With r2SCAN meta-GGA, we obtain for Sc$_{4}$PdGa$_{3}$ [P4/mmm, No. 123] a states at the Fermi level per eV per atom of its element (Sc 3d) of 0.48, a states at the Fermi level per eV per atom of its element (Pd 4d) of 0.17, a states at the Fermi level per eV per atom of its element (Ga 4s) of 0.041 and a states at the Fermi level per eV per atom of its element (Ga 4p) of 0.17.
Calculations on GdCrRuO$_{6}$ [Cc, No. 9] with r2SCAN+U yield an electron mass (at 6° from [101]) of 12 m_e, an electron mass (at 21° from a) of 24 m_e and an electron mass (along b) of 41 m_e.
Calculations on MnTa$_{2}$S$_{5}$ [Cmcm, No. 63] with r2SCAN+rVV10 yield a volume of 21 Å³ per atom.
Calculations on Ca2CoGa4Ge2 [I4/mmm] with r2SCAN meta-GGA yield a colour CIELAB (L*) of 76, a colour CIELAB (a*) of 2, a colour CIELAB (b*) of 5 and a colour CIELAB (C*) of 5.
Calculations on RbCuCl$_{2}$F [I4/mcm, No. 140] with r2SCAN meta-GGA yield a formation energy of -1.7 eV per atom.
With r2SCAN meta-GGA, we obtain for Ta$_{4}$CoNi [I422, No. 97] a states at Fermi level with spin-orbit coupling of 0.87 per eV per atom and a cohesive energy with spin-orbit coupling of 6.77 eV/atom.
With r2SCAN+rVV10, we obtain for C$_{20}$H$_{28}$N$_{6}$O$_{6}$ [P-1, No. 2] an electron density of states mass of 3.2 m_e, an effective density of conduction states at 300 K of 1.4e+20 per cm³, a distance to the next conduction band of 0.00 eV, a hole mass of 17 m_e, a hole density of states mass of 11 m_e and an effective density of valence states at 300 K of 9.3e+20 per cm³.
With r2SCAN meta-GGA, we obtain for Ba$_{2}$PdZnAl$_{6}$ [R-3m, No. 166] a states at the Fermi level per eV per atom of its element (Ba 5d) of 0.36, a states at the Fermi level per eV per atom of its element (Pd 4d) of 0.090, a states at the Fermi level per eV per atom of its element (Zn 3d) of 0.016 and a states at the Fermi level per eV per atom of its element (Al 3p) of 0.25.
Calculations on Sc$_{3}$Pt$_{2}$Ga$_{4}$ [C2/m, No. 12] with r2SCAN meta-GGA yield an interband ε2 (3 eV) of 13 and an interband ε2 (5 eV) of 11.
Calculations on HoIrF$_{7}$ [P2$_{1}$, No. 4] with r2SCAN meta-GGA yield an effective density of valence states at 300 K of 1.4e+21 per cm³, a distance to the next valence band of its spin of 0.00 eV and a distance to the valence top of the other spin of 0.25 eV.
Calculations on Sc$_{2}$IrPd$_{3}$Ge$_{4}$ [P-4m2, No. 115] with r2SCAN meta-GGA yield a permittivity at 633 nm (ε1) of -2.1 and a permittivity at 633 nm (ε2) of 21.
Calculations on LiAc(CN$_{2}$)$_{2}$ [P2$_{1}$/m, No. 11] with r2SCAN meta-GGA yield a nearest neighbours (C–N) of 1.22 Å, a nearest neighbours (Li–N) of 2.07 Å and a nearest neighbours (Ac–N) of 2.67 Å.
Calculations on CeNi [Cmcm] with r2SCAN meta-GGA yield a site moments (Ce) of 0.73 μB and a site moments (Ni) of -0.06 μB.
With r2SCAN+U, we obtain for BaCoCr2O8 [C2/m] a mean Bader basin volume (Ba) of 23.9 Å³, a mean Bader basin volume (Co) of 8.8 Å³, a mean Bader basin volume (Cr) of 7.2 Å³ and a mean Bader basin volume (O) of 16.4 Å³.
With r2SCAN meta-GGA, we obtain for V2AlC MAX phase [P63/mmc] a field gradient Vzz (V) of 1.67 ×10²¹ V/m², a field gradient's asymmetry (V) of 0.00, a quadrupole coupling size (V) of 2.09 MHz, a highest NQR line (V) of 0.449 MHz, a field gradient Vzz (Al) of -3.43 ×10²¹ V/m² and a field gradient's asymmetry (Al) of 0.00.
Calculations on RbTl$_{2}$MnBr$_{6}$ [P1, No. 1] with r2SCAN+U+rVV10 yield an other spins edge below the valence band top of 0.07 eV and an other spins edge above the conduction band bottom of 2.79 eV.